Simulation summary

SrNa2O2 (11-20) in P-3m1 (5.6 Å film) was studied in DFT-HSE06, where its mean nearest-neighbor separation equals 2.310 angstrom, its extent of the slab's atomic coordinates along the surface normal equals 3.986 angstrom and its minimum interatomic distance equals 2.205 angstrom.
AlIn2N3 (100) in I-4m2 (8.4 Å film) was studied in DFT-HSE06, where its mean nearest-neighbor separation equals 1.988 angstrom, its extent of the slab's atomic coordinates along the surface normal equals 6.988 angstrom and its minimum interatomic distance equals 1.833 angstrom.
FeRuSrO6 (11-20) in P312 (7.6 Å film) was studied in DFT-r2SCAN, where its mean nearest-neighbor separation equals 1.865 angstrom, its extent of the slab's atomic coordinates along the surface normal equals 7.504 angstrom and its minimum interatomic distance equals 1.659 angstrom.
Within DFT-PBEsol, a (0001) surface slab of Cu4Co (about 10 Å thick ({111} on the underlying cubic axes), with Fe for the outermost Cu) is found to have a mean nearest-neighbor separation of 2.495 angstrom, a vertical distance between the top and bottom atoms of 8.297 angstrom and a substituent–host NN distance in the slab of 2.536 angstrom.
Within DFT-r2SCAN, Zn6TaTi2 (10-10) in P6/mmm (18.9 Å film) is found to have a mean nearest-neighbor separation of 2.567 angstrom, an extent of the slab's atomic coordinates along the surface normal of 17.12 angstrom and a minimum interatomic distance of 2.411 angstrom.
ordered In0.5Ga1.5NAs (11-20) in R3m (5.4 Å film) was studied in DFT-PBEsol, where its mean nearest-neighbor separation equals 2.152 angstrom, its extent of the slab's atomic coordinates along the surface normal equals 4.948 angstrom and its minimum interatomic distance equals 1.877 angstrom.
Sr2OTe (100) in Cmcm (10.6 Å film) was studied in DFT-HSE06, where its mean nearest-neighbor separation equals 2.560 angstrom, its extent of the slab's atomic coordinates along the surface normal equals 8.789 angstrom and its minimum interatomic distance equals 2.219 angstrom.
The (11-20) surface of V2SiN2S2 in P-6m2 (7.5 Å film) was studied in DFT-r2SCAN, where its mean nearest-neighbor separation equals 1.966 angstrom, its extent of the slab's atomic coordinates along the surface normal equals 7.837 angstrom and its minimum interatomic distance equals 1.624 angstrom.